Calculated properties

[r2SCAN (our DFT code, on a learned potential's structure, mesh ang: 32)] Cu Σ13(510) GB (structure 2) with C substituted for Cu at the tight site: segregation energy per point defect = -0.96 eV, γGB = 0.59 J/m^2
[r²SCAN] Se for Si in the film (site 8, with 5 Ti and 4 Si as neighbours) at a contact of amorphous Ti0.50Si0.50 on Si, wide sample 10: change in volume relative to the undoped structure = 2.43 Å3, energy retained once the dopant has been removed = 0.00018 eV, magnitude of the residual volume change ΔV_res after dopant removal = 0.075 Å3
[r2SCAN (VASP, on a learned potential's structure, cutoff ev: 450, mesh ang: 32, semicore: True)] a Σ5(310) grain boundary in W with C in hole 1: segregation energy per point defect = -2.76 eV, γGB = -0.39 J/m^2
[r2SCAN (our DFT code, on a learned potential's structure, mesh ang: 24)] Σ3(112) grain boundary in W with F at interstitial site 1, Si at interstitial site 3 and substitutional S at the compressed site, in a 3-fold supercell: segregation energy per point defect = -0.23 eV
[r²SCAN] Σ9(114) boundary in molybdenum with oxygen substituting for the host atom at the large-volume site: segregation energy per point defect = -2.56 eV, γGB = 0.17 J/m^2, grain-boundary free volume = 0.530 Å
[HSE06+SOC] B substituting for Si in atomic plane 3 of the interface between amorphous Ti₀.₆₂(Si,Ge)0.38 and Si₀.₅Ge₀.₅ (site 2, coordinated by 2 Ge and 2 Si, sample 1): E_seg (bulk → site) = -0.45 eV, change in electron Schottky barrier height = 0.507 eV
[LDA (CP2K, on a learned potential's structure, grid ry: 600, mesh ang: 28, transmission mesh ang: 130)] Σ5(310) boundary in Mo with S segregated interstitially at both position 1 and position 2: specific resistance = 1.804 fΩ m²
[LDA (CP2K, unrelaxed, basis: double-ζ polarised, grid ry: 600, mesh ang: 28, reach ang: 12, transmission mesh ang: 130)] Mo Σ9(114) grain boundary: specific resistance = 0.878 fΩ m²
[BEEF-vdW (Quantum ESPRESSO, free layers: 2, k points: 12, layers: 4)] oxygen adsorbed on Os(0001) strained by +0.5%: differential O adsorption energy from 1/2 to 1 ML = -1.49 eV
[HSE06 (our DFT code, free layers: 3, k points: 12, layers: 6)] O* on the Pt monolayer of Pt/Ag/Au(111): adsorption energy ΔE_O at θ = 1/4 ML = -1.55 eV, differential adsorption energy of oxygen on going from 1/4 to 1/2 monolayer = -0.73 eV, change in surface work function upon adsorption of 1/4 ML = -0.17 eV
[r²SCAN] Σ9(221) boundary in copper with sulfur replacing the host atom at the tightly packed site: segregation energy per point defect = -0.55 eV, γGB = 0.41 J/m^2, grain-boundary free volume = 1.05 Å, specific resistance = 0.696 fΩ m²
[HSE06+SOC] substitutional tin impurity at the amorphous-Ti₀.₅₀Si₀.₅₀-on-Si contact (sample 10, atomic plane 1, Si site 2, first shell of 2 Ti and 2 Si): E_seg (bulk → site) = -0.69 eV, change in electron Schottky barrier height = 0.01 eV
[the mean of r2SCAN and BEEF-vdW] O2 on a monolayer of Mo on W(110), with oxygen at 1/2 ML: E_act (O₂ diss.) = 0.00 eV, E_ads(O₂, dissociative) = -6.96 eV, surface work function (WF) before interaction with the incident O₂ = 5.30 eV
[r²SCAN] B for Si in plane 1 (site 1, with 3 Co and 2 Si as neighbours) at a contact of amorphous Co0.50Si0.50 on Si, sample 1: change in volume relative to the undoped structure = -7.58 Å3, energy retained once the dopant has been removed = 0.00061 eV, magnitude of the residual volume change ΔV_res after dopant removal = 0.0055 Å3
[HSE06 (VASP, unrelaxed)] a-Ti₀.₅₀Si₀.₅₀/Si (wide contact sample 1, dopant: B_Si, plane 3, site 1, NN: 4 Si): E_seg (bulk → site) = -1.18 eV, change in electron Schottky barrier height = 0.213 eV
[HSE06 (VASP, on relaxed structures, arrangements: 3)] Si hopping along Si⁰-Si³⁺-O at a Si(110)/SiO2 interface, model H (entry 17: Si-Si 2.34 Å, Si-O-Si 129°) at -3.0% strain: ΔE of the hop = -0.340 eV